| Compound | Method | Remark | E<sub>b</sub> [meV/Å^2] | Separation between the two sheets [Å] | Potential step due to the interface dipole [eV] |
|---|---|---|---|---|---|
| 1L-PtSeS/1L-PdS<sub>2</sub> | r2SCAN+rVV10 | - | 16.1 | 3.16 | 0.193 |
| PtSSe on WSSe | r2SCAN+rVV10 | - | 16.2 | 3.55 | 0.0699 |
| 1L-SnSe<sub>2</sub>/1L-HfSeS | r2SCAN+rVV10 | - | 13.1 | 3.38 | -0.0264 |
| 1L-Bi<sub>2</sub>Te<sub>2</sub>S/1L-Sb<sub>2</sub>Te<sub>3</sub> | r2SCAN+rVV10 | - | 14.8 | 3.58 | 0.0208 |
| PtS2 on MoS2 | r2SCAN+rVV10 | - | 16.1 | 3.40 | 0.0116 |
| 1L-WSSe/1L-Mo<sub>0.5</sub>W<sub>0.5</sub>S<sub>2</sub> | r2SCAN+rVV10 | - | 18.0 | 3.47 | -0.0753 |
| WSSe on HfSeS | r2SCAN+rVV10 | - | 15.7 | 3.50 | -0.0519 |
| MoSeS on PtSeTe | r2SCAN+rVV10 | - | 16.3 | 3.54 | 0.196 |
| WTeS on MoTeS | r2SCAN+rVV10 | - | 17.8 | 3.31 | -0.0629 |
| 1L-ZrS<sub>2</sub>/1L-PtS<sub>2</sub> | r2SCAN+rVV10 | - | 14.2 | 3.29 | 0.0418 |
| ZrSSe on PtTe2 | r2SCAN+rVV10 | unreliable, as it has next to no gap | 14.9 | 3.51 | 0.399 |
| 1L-PtS<sub>2</sub>/1L-PtSe<sub>2</sub> | r2SCAN+rVV10 | - | 14.9 | 3.36 | 0.0588 |
| PtSeTe on WTeSe | r2SCAN+rVV10 | - | 15.9 | 3.71 | -0.0533 |
| 1L-MoTeS/1L-PtSSe | r2SCAN+rVV10 | - | 16.4 | 3.36 | 0.135 |
| 1L-Mo<sub>0.75</sub>W<sub>0.25</sub>Te<sub>2</sub>/1L-MoSe<sub>2</sub> | r2SCAN+rVV10 | - | 17.3 | 3.70 | -0.0726 |
| 1L-SiH/1L-HfS<sub>2</sub> | r2SCAN+rVV10 | - | 8.68 | 2.68 | -0.0200 |
| 1L-PtS<sub>2</sub>/1L-PtTe<sub>2</sub> | r2SCAN+rVV10 | - | 14.7 | 3.56 | 0.193 |
| 1L-WSSe/1L-WSe<sub>2</sub> | r2SCAN+rVV10 | - | 17.7 | 3.55 | -0.00745 |
| 1L-MoS<sub>2</sub>/1L-WTeS | r2SCAN+rVV10 | - | 17.8 | 3.37 | 0.00268 |
| 1L-GaGeTe/1L-GaSe | r2SCAN+rVV10 | - | 12.2 | 3.73 | 0.0137 |
| 1L-HfS<sub>2</sub>/1L-MoTeS | r2SCAN+rVV10 | - | 15.6 | 3.32 | -0.00575 |
| 1L-MoS<sub>2</sub>/1L-WSeS | r2SCAN+rVV10 | - | 17.7 | 3.38 | 0.0190 |
| 1L-GaS/1L-GaSe | r2SCAN+rVV10 | - | 12.3 | 3.53 | -0.0291 |
| 1L-MoTeS/1L-MoTe<sub>2</sub> | r2SCAN+rVV10 | - | 17.9 | 3.57 | 0.211 |
| 1L-GeBi<sub>2</sub>Te<sub>4</sub>/1L-antimonene | r2SCAN+rVV10 | - | 13.6 | 3.62 | 0.0200 |
| 1L-PtTe<sub>2</sub>/1L-Mo<sub>0.5</sub>W<sub>0.5</sub>Se<sub>2</sub> | r2SCAN+rVV10 | - | 15.8 | 3.65 | 0.0165 |
| PbFI on ZrSeS | r2SCAN+rVV10 | - | 11.2 | 3.56 | -0.144 |
| 1L-HfS<sub>3</sub>/1L-HfSeS | r2SCAN+rVV10 | - | 15.1 | 3.36 | -0.0750 |
| In2Se3-oct on WSSe | r2SCAN+rVV10 | unreliable, as it has next to no gap | 15.7 | 3.50 | 0.343 |
| 1L-MoO<sub>3</sub>/1L-CdI<sub>2</sub> | r2SCAN+rVV10 | unreliable, as it has next to no gap | 7.51 | 3.21 | 0.391 |
| 1L-PtSeS/1L-Mo<sub>0.25</sub>W<sub>0.75</sub>Te<sub>2</sub> | r2SCAN+rVV10 | - | 16.1 | 3.58 | 0.227 |
| 1L-WSe<sub>2</sub>/1L-PtSe<sub>2</sub> | r2SCAN+rVV10 | - | 16.1 | 3.54 | -0.104 |